ZnP2 (P41212), carriers: holes by HSE => minimum same-k energy spacing between the topmost valence band and the next near the valence band maximum in HSE06 0.00 eV